Computed values

SrSnO3 (space group P21/m), neutral Sr vacancy, 30-atom cell / DD-r2SCANH / calculated occupied-unoccupied gap 2.794 eV / total magnetization of the cell 2 μB / maximum atom-resolved spin moment 0.831 μB
HfZrS3Te (space group P2/m), Sc substituting for Hf (4-fold site), 1 in 4 / HSE06+D3(BJ) / calculated occupied-unoccupied gap 0.000 eV